DFT results

MVS predicts that alpha-manganese monoselenide in No. 225 (remark: not the ground state) has a magnetic moment per atom of 2.50 μ_B/atom.

DFT-r2SCAN gives ZrHfSi2 in Pmn21 a mean atomic volume of 17.3 Å³ per atom.

DFT-r2SCAN predicts that BaSrMgZnN in No. 47 (SL with (m, n) = (3, 3)) has a density of 4.218 g/cm³, a ⟨d$_{NN}$⟩ of 2.634 Å, a unit cell dimension a of 4.139 Å, a b of 5.542 Å, a lattice parameter c of 16.92 Å and an average distance d$_{avg}$ from Ba to the 2 nearest atoms of 2.858 Å.

DFT (LDA) gives Co4Mn2GaSi in P4/mmm (1 + 1 superlattice) a calculated bandgap energy of 0.00 eV.

r²SCAN+rVV10 predicts that a two-dimensional crystal of MnSeTe (bilayer, one layer rotated by 180°, Se directly above Se) has a unit cell dimension a of 3.693 Å, a ⟨d$_{NN}$⟩ of 2.564 Å, a z$_{max}$ − z$_{min}$ of the atomic positions of 8.924 Å and a centre-to-centre interlayer spacing of 5.971 Å.

DFT-PBEsol predicts that Rb$_2$K$_2$AgAuP$_2$ in No. 5 (SL with (m, n) = (1, 1)) (remark: doubtful: two programs disagree under PBEsol) has a directionally averaged hole effective mass (harmonic mean) of 1.940 mₑ.

DFT-PBEsol gives Fe2Ni5Pd5 in Pmma (2 + 2 superlattice) an E$_{form}$ of -0.04 eV/atom.

DFT-PBEsol predicts that Zr2Nb2AlGa in P4mm (1 + 1 superlattice) has a mean atomic volume of 18.7 Å³ per atom.

DFT-PBEsol gives CoVS$_3$ in No. 11 an E$_{form}$ of -0.81 eV/atom.

DFT-r2SCAN predicts that W$_2$Co$_5$Ir$_5$ in No. 47 (SL with (m, n) = (1, 1)) has a DOS near E$_F$ (about ±0.4 eV) of 0.903 states/eV per atom, a spin polarisation near the Fermi level of -14.62 % and a highest spin magnetic moment among all atomic sites of 1.369 Bohr magnetons.

DFT-HSE06 gives CoPdSi$_2$ in No. 11 (SL with (m, n) = (1, 1)) an E$_{form}$ of -0.49 eV/atom.

HISS predicts that HfIrSi in No. 62 has a DOS near E$_F$ (about ±0.4 eV) of 0.393 states/eV per atom.